Calculated properties

[DFT-HSE06] InGaZnO4 (P2/m), Sn on Ga's site next to interstitial F, Ga and Zn ordered in rows, charge +1, spin 1/2, about Cs symmetry, nucleus: In with 6 O at 2.16 to 2.26 Å, 5.15 Å from the atom with the most spin (remark: the isotropic part lacks core polarization): ¹¹⁵In hyperfine A-tensor eigenvalue with the smallest absolute value = -8.28 MHz, principal ¹¹⁵In hyperfine coupling constant of intermediate magnitude = -8.53 MHz, largest-magnitude principal value of the ¹¹⁵In hyperfine tensor = -8.60 MHz
[r²SCAN+rVV10] antiparallel bilayer of PtSe2 with its upper layer shifted 1/6 of the cell's long diagonal from AbC CbA stacking, sites lettered from the bottom, anions in capitals, AbC AcB is at 1/3 (remark: not checked against measurements): total energy minus that of the AbC AcB-stacked structure = 74.15 meV per unit cell, interlayer spacing d (between the facing atomic planes) = 3.510 Å, out-of-plane potential difference (top minus bottom, in vacuum) = 11.3 mV
[DD-PBE0] interstitial H in a non-crystalline In-Ga-Zn mixed oxide (In:Ga:Zn = 5:1:6 by moles of metal) (remark: a learned potential made the glass; not checked against measurements; only 8 of 28 sites gave a value; in r2SCAN it would probably ionise first at some sites; a larger cell would probably lower r2SCAN's barrier at most sites): SD over sites of the lowest one-hop barrier from H on a metal to a hydroxyl, charge state -1 = 0.23 eV
[DFT-r2SCAN] amorphous phase of In-Ga-Zn-O with 1:3:6 cation stoichiometry, Ga atom (bonded to 4 O; 3.73 Å from the defect) at interstitial H (charge -1; as a hydroxyl; nearest metals Zn at 2.5 Å, Ga at 2.5 Å, In at 2.6 Å, Zn at 2.6 Å and Zn at 2.9 Å) (remark: not checked against measurements; a learned potential made the glass; metals trap two of the electrons, and in HSE06 such forms are almost never as stable as charge +1; includes a lasting rearrangement of the glass; without the cell's charged background, about 0.2 eV higher per unit of positive charge; with the core hole its sign may differ): initial-state gallium 1s core-electron binding energy minus its mean value in the film without defects = -0.24 eV, Ga 1s binding energy shift in the initial-state approximation, relative to the same atom without the defect = -0.10 eV
[HSE06-D3(BJ)//r²SCAN+rVV10] Si(111):H (1 H per top Si), etch step (*Si)3Si(OH) + HF(g) → (*Si)2SiF(OH) + *SiH (HF breaking the Si-Si back bond), supercell cross-section 1.15 nm² (remark: r2SCAN+rVV10 missed its lab check on barriers): E(TS) − E(adsorbed reactants) = 2.09 eV, TS energy relative to isolated reactants = 1.67 eV, reverse barrier = 2.02 eV
[LAK + Landauer transport] twin boundary on the (40-41) plane of WC-type TaN (remark: the same calculation in r2SCAN missed its lab check on pure metals' clean boundaries; a lower structure may exist; sensitive to the cell, as the crystal has few channels): RA = 97.8 fΩ m², R̄ = 73.6 %, G/A (Landauer) = 0.007523 ×10¹⁵ S/m²
[B2GP-PLYP-D3(BJ)//ωB97X-D3(BJ)] reaction SeHI(g) → SeI(g) + H(g) (remark: not checked against measurements): dissociation energy at 0 K = 2.84 eV
[PBEsol ΔSCF on r²SCAN+rVV10 geometries] H-terminated Si0.5Ge0.5(100)-(2×1) (one H per dimer atom), C atom (in C2H5; bonded to 2 H and C, and to Si of the surface) of reacted ZnEt2 (split into C2H5Zn (on Ge) and C2H5 (on Si)), surface coverage 0.82 nm⁻² (remark: its lab check passed, but had no case like this; one random arrangement of the alloy; other products may be lower): C 1s binding energy (referenced to the vacuum level of the adsorbate-free surface, calibrated to one measured line) = 289.01 eV
[ωB97M-V//ωB97X-D3(BJ)] GeI3 + F⁺ + 2e⁻ channel in the electron ionization of gas-phase GeFI3 (remark: not checked against measurements): E_th (thermochemical, 0 K) = 22.21 eV
[a collision-limit estimate on r²SCAN-D4//PBE0-D3(BJ)] gas-phase reaction AlMeCl2(PMe3) → AlMeCl2 + PMe3 (remark: not checked against measurements): log10 of an upper bound on the high-pressure rate constant in s⁻¹ at 200 °C = 3.7, log10 of an upper bound on the high-pressure rate constant in s⁻¹ at 300 °C = 6.3, log10 of an upper bound on the high-pressure rate constant in s⁻¹ at 400 °C = 8.0
[HSE06 ΔSCF on r²SCAN+rVV10 geometries] bare (0001) surface of α-Al2O3, O atom (bonded to C, and to Al of the surface; one of 2 alike) of intact adsorbed CO2, surface coverage 0.73 nm⁻² (remark: not checked against measurements): O 1s core-level shift with respect to C-bound O in gaseous CO2 = -3.25 eV
[ωB97M-V/SMD//B3LYP-D4] aqueous-phase Si–O bond scission in the SiO2 model cluster Si(OH)2F-OSiH3 by H2O with the assistance of F⁻, microsolvated by 3 extra waters, 1 mol/L etchant, associative route (remark: this method missed its lab check): electronic energy of the reactant complex relative to the isolated reactants = -65.4 kJ mol⁻¹, ΔE‡_el (separated reactants → TS1, Si-O bond formation) = -39.0 kJ mol⁻¹, E_el(INT1, adduct) − E_el(separated reactants) = -45.7 kJ mol⁻¹, E_el(INT2, adduct) − E_el(separated reactants) = -39.5 kJ mol⁻¹, electronic energy change from the separated reactants to the third transition state, in which the Si–O bond is cleaved and H is transferred = -22.5 kJ mol⁻¹, product complex (PC) electronic energy relative to infinitely separated reactants = -56.3 kJ mol⁻¹
[HSE06 ΔSCF on r²SCAN+rVV10 geometries] non-crystalline HfO2 carrying 6.7 fluorine atoms per nm² of surface, surface Hf atom (bonded to 6 O and F; 3.5 Å below the surface's top heavy atom; one of 2 alike) (remark: its lab check passed, but had no case like this; one small patch, and a learned potential made the glass; the surface is metastable, as it has a lower form; less sure for a transition metal in a compound): E_B(Hf 4f7/2) − E_B(substrate Hf 4f7/2) = 0.46 eV
[DFT-PBEsol] CoSi2 (cobalt disilicide), (1 1 3) slab, fluorite-type, no reconstruction, stepped surface with (111) terraces ending in a full Si-Co-Si layer, edge termination ranked most stable by PBEsol at the midpoint of the chemical potential range, minimum coordination number 5 (on Si), 1 extra Si atom per period with respect to the crystal and its terraces (remark: not checked against measurements): work function Φ = 4.73 eV
[DFT-PBEsol] beryllium-doped ZrO2 in the polar Pca2_1 phase, Be on 6.25% of cation sites with compensating V_O on 3.12% of O sites, stress-free, Zr30Be2O62 SQS supercell, one configuration: ⟨ε^S⟩, static relative permittivity = 24.4, ε_a at fixed strain (static, long axis) = 21.4, κ along b (static, fixed strain) = 26.0, static relative permittivity ε_r along the polar c-axis at constant strain = 25.7
[DFT (LDA)] polar orthorhombic (Pca21) Hf0.5Zr0.5O2 with Y on 12.5% of the cation sites and compensating vacancies on 3.12% of the O sites, (001) film at 0% biaxial strain, one quasi-random Hf14Zr14Y4O62 cell, single domain, axis 1 the long one and 3 along the polarization as counted from fluorite (remark: not checked against measurements): second-order elastic constant C44 = 72 GPa, second-order elastic constant C55 = 69 GPa, second-order elastic constant C66 = 99 GPa
[PBEsol ΔSCF on r²SCAN+rVV10 geometries] amorphous SiO2 with 4.1 OH groups/nm², I atom (in HfI2; bonded to Hf; one of 2 alike) of the adsorbed product of the step O-H* + O-HfI3* → (O)2HfI2* + HI (earlier: HfI4 binds at O-H and loses I as HI), surface coverage 0.69 nm⁻² (remark: not checked against measurements; one small patch, and a learned potential made the glass; the surface is metastable, as it has a lower form; the product may have lower forms): I 3d5/2 core-level shift with respect to Hf-bound I in gaseous HfI4 = -0.50 eV
[DFT-r2SCAN] amorphous In-Ga-O with In:Ga = 3:1, O atom (bonded to 3 In and 1 Ga; 1.64 Å from the defect) at an O vacancy (charge +2; the missing O was bonded to 4 In and 1 Ga; nearest metals Ga at 2.2 Å, In at 2.2 Å, In at 2.4 Å, In at 2.5 Å and In at 2.6 Å) (remark: not checked against measurements; a learned potential made the glass; includes a lasting rearrangement of the glass; without the cell's charged background, about 0.2 eV higher per unit of positive charge; with the core hole its sign may differ): initial-state oxygen 1s core-electron binding energy minus its mean value in the film without defects = 0.40 eV, O 1s binding energy shift in the initial-state approximation, relative to the same atom without the defect = 0.41 eV
[r²SCAN+rVV10] bare Rh(111), As atom (bonded to 3 H, and to Rh of the surface) of intact adsorbed AsH3, coverage 1.01 per nm² (remark: at best metastable, as a reacted form is lower): bond distance R(As–H) = 1.51 Å, As(adsorbate)-Rh(surface) bond distance = 2.34 Å, vertical distance above the highest heavy atom of the adsorbate-free surface = 2.4 Å
[DFT (LDA)] Hf-doped wurtzite Al0.75Sc0.25N with Hf on 6.25% of cation sites and charge-compensating vacancies on 2.08% of cation sites, (0001) epitaxial film, 0% biaxial strain, alloy modeled by one Al32Sc12Hf3N48 SQS (remark: not checked against measurements): static k value perpendicular to the c-axis at fixed strain = 9.84, static relative permittivity ε_r along c at constant strain = 15.78
[CCSD(T)//PBE0-D3(BJ)] gas-phase reaction vtms → SiH(CH3)3 + C2H2, vtms: vinyltrimethylsilane, SiC5H12 (remark: the same calculation in ωB97M-V missed its lab check on main-group barriers): ΔH‡(298 K), single step = 380.8 kJ mol⁻¹
[rev-vdW-DF2] SiH adsorbed on Ni-terminated δ-Ni2Si(100) (axes b < a < c): smallest bond length between Si of the adsorbate and Ni of the surface = 2.33 Å, shortest bond from adsorbate Si to surface Si = 2.52 Å, d_Si–H of the adsorbed species = 1.49 Å
[r²SCAN+rVV10] borosilicate glass with an atomic ratio B:Si = 4:15 (modeled as Si30B8O72), reaction Si-O + HF → Si-F + H-O of one molecule with one Si-O bond, attack on Si bonded to 4 O, cleaving one typical 1.63 Å bond to O that bridges 2 Si at 126° (remark: barely checked against measurements; the glass is a bond-switching model; probably about 0.2 eV too low, to judge by coupled cluster on molecules; the highest of 2 saddles): reaction barrier measured from the free molecule and the empty glass = 0.94 eV, activation energy E_a from the lowest-energy pre-reaction state at the bond = 1.32 eV
[rev-vdW-DF2] molybdenum (110) surface with adsorbed N(CH3)2, cell cross-section 1.12 nm^2: Φ at 3.6 adsorbates per nm² = 3.21 eV, average QTAIM (Bader) charge per adsorbate at 3.6 nm⁻² = -0.57 e, Φ at 4.5 adsorbates per nm² = 3.07 eV, average QTAIM (Bader) charge per adsorbate at 4.5 nm⁻² = -0.57 e, Φ at 5.3 adsorbates per nm² = 3.00 eV, average QTAIM (Bader) charge per adsorbate at 5.3 nm⁻² = -0.55 e